compound; space group; system; measured; method; remark; result
α-NbO₂; I4₁/a; -; -; DFT-r2SCAN; without LO-TO splitting; highest phonon wavenumber at q = 0 (without LO–TO splitting) 776 1/cm
Ca₂NbIrO₆; Fm3̄m; -; -; DFT-HSE06; -; average volume per atom 12.3 Å3/atom
In₂O₆BrCl; R3m; -; -; DFT-HSE06; -; calculated band gap 4.12 eV
Pt2Ni3Pb4; P3m1; -; -; DFT-r2SCAN; -; bulk modulus 113 GPa
C₂H₄N₂S₂; P2₁/c; at p = 2 GPa; -; rVV10; doubtful; CBM effective mass 1.56 m_e
MgLa₂Zn₃; P4/mmm; -; -; r2SCAN+SOC; -; average volume per atom 23.2 Å3/atom
Hf₄SnBN₄; I4/m; -; -; revTPSS; -; average volume per atom 12.3 Å3/atom
MgPdAu₆; I4/mmm; under biaxial strain of -0.8% in the (001) plane; -; DFT-r2SCAN; -; (001) out-of-plane strain 1.289 %
CdHgSe₂; P4/mmm; -; -; r2SCAN+D3(BJ); -; "density of states within about 0.2 eV of the Fermi energy 0.295 states/eV per atom; mean magnitude of the group velocity on the Fermi surface 5.239 10⁵ m/s"
La4CuAg5; Amm2; -; -; DFT-PBEsol; -; "density of states within about 0.2 eV of the Fermi energy 0.843 states/eV per atom; GH 16.69 GPa; E_Hill 45.55 GPa; ν (Hill average) 0.365; polycrystalline longitudinal sound velocity 3.153 km s⁻¹; S-wave velocity of the polycrystalline material 1.454 km s⁻¹"
Ca₂Co₃NiSi₄; C222; -; -; BEEF-vdW; -; density of states within about 0.2 eV of the Fermi energy 0.543 states/eV per atom
Ag₅F₄I; I4/m; under biaxial strain of +0.75% in the (001) plane; -; DFT-HSE06; -; (001) out-of-plane strain -0.735 %
Sc3Cu; Pm-3m; -; -; LAK; -; mean magnitude of the group velocity on the Fermi surface 1.353 10⁵ m/s
ZrSiO₄; I4₁/amd; -; a = 6.61, c = 5.98 Å (zircon), density 4.6 g/cm³ (zircon, 298 K); DFT-HSE06; -; "unit-cell parameter a 6.615 Å; c lattice constant 5.972 Å; ρ_calc 4.660 g/cm³; average nearest-neighbor distance 1.708 Å"
beta-SnS; Cmcm; +1% biaxial strain in the (010) plane; -; DFT-PBEsol; -; "total energy per atom referenced to zero strain 1.883 meV per atom; average in-plane stress (σxx + σyy)/2 (tensile > 0) 1.344 GPa"
CdMoF6; R-3; -; -; DFT-r2SCAN; -; average volume per atom 14.7 Å3/atom